{"formula": "Zr2GeAsTe2", "sg": "P-4m2", "xc": "optB86b-vdW", "particle elongation (Gibbs–Wulff construction)": 1, "flatness of the crystal's equilibrium form": 4.34, "surface area fraction of the dominant form on the equilibrium crystal shape [%]": 64, "weighted surface energy of the Wulff shape [J m⁻²]": 0.51, "ΔE_f (5 nm particle) [eV atom⁻¹]": -0.740, "sphericity of the Wulff shape": 0.66}
{"formula": "monoclinic N2O3Zr8", "sg": "C2/m", "xc": "r²SCAN", "particle elongation (Gibbs–Wulff construction)": 1.02, "flatness of the crystal's equilibrium form": 1.087, "surface area fraction of the dominant form on the equilibrium crystal shape [%]": 19, "weighted surface energy of the Wulff shape [J m⁻²]": 1.79, "ΔE_f (5 nm particle) [eV atom⁻¹]": -1.722, "sphericity of the Wulff shape": 0.95}
{"formula": "orthorhombic Fe5Ni", "sg": "Cmmm", "xc": "r²SCAN", "particle elongation (Gibbs–Wulff construction)": 1, "flatness of the crystal's equilibrium form": 1.017, "weighted surface energy of the Wulff shape [J m⁻²]": 2.50, "ΔE_f (5 nm particle) [eV atom⁻¹]": 0.181, "sphericity of the Wulff shape": 0.96}
{"formula": "gehlenite C2AS", "xc": "r²SCAN", "particle elongation (Gibbs–Wulff construction)": 1, "flatness of the crystal's equilibrium form": 1.57, "surface area fraction of the dominant form on the equilibrium crystal shape [%]": 63, "weighted surface energy of the Wulff shape [J m⁻²]": 1.219, "ΔE_f (5 nm particle) [eV atom⁻¹]": -3.172}